| Compound | Symmetry | System | Functional | Remark | A_iso(⁶⁹Ga) [MHz] | ⁶⁹Ga anisotropic hyperfine parameter b (A∥ = a + 2b) [MHz] |
|---|---|---|---|---|---|---|
| zincblende gallium arsenide | - | complex of As on the Ga site and Ga on the As site (As(Ga)–Ga(As)), charge -1, spin 1/2, about C3v symmetry, nucleus: Ga with 4 As at 2.45 to 2.46 Å, 6.11 Å from the atom with the most spin, mean of 6 alike | DD-PBE0 on HSE06 geometries | this charge is never the stable one; the isotropic part lacks core polarization | 77.4 | 1.64 |
| beta-gallium(III) oxide | C2/m | complex of a F-for-O substitution and a Li-for-Ga substitution (F(O)–Li(Ga)), charge +1, spin 1, on the Ga site with 4 O at a mean 1.84 Å and the O site with 3 Ga at a mean 1.91 Å, about Cs symmetry, nucleus: Ga with 6 O at 1.93 to 2.07 Å, 2.01 Å from the atom with the most spin, mean of 2 alike | PBEsol on HSE06 geometries | the isotropic part lacks core polarization | -29.2 | -0.27 |
| zincblende gallium phosphide | F-43m | Ta-for-Ga substitution (Ta(Ga)), charge 0, spin 1, about Td symmetry, nucleus: Ga with 4 P at 2.36 Å, 7.72 Å from the atom with the most spin, mean of 12 alike | HSE06 hybrid DFT | the isotropic part lacks core polarization | 3.06 | 0.16 |
| IGZO | P2/m | complex of a N-for-O substitution and a N-for-O substitution (N(O)–N(O)), Ga and Zn ordered in rows, charge +2, spin 1, on the O site with 2 Ga and 2 Zn at a mean 1.99 Å and the O site with 3 In and 1 Zn at a mean 2.12 Å, about C1 symmetry, nucleus: Ga with 4 O at 1.87 to 2.13 Å and 1 N at 2.00 Å, 2.81 Å from the atom with the most spin | PBEsol on HSE06 geometries | the ground state is unsure; the isotropic part lacks core polarization | 247 | 12.2 |
| wurtzite gallium nitride | P63mc | complex of a Sc-for-Ga substitution and a vacant Ga site (Sc(Ga)–Va(Ga)), charge 0, spin 3/2, about Cs symmetry, nucleus: Ga with 4 N at 1.92 to 1.94 Å, 3.9 Å from the atom with the most spin, mean of 2 alike | r2SCAN on HSE06 geometries | the isotropic part lacks core polarization; in a test radical the isotropic part was over 25% off the all-electron value | -33.1 | -0.25 |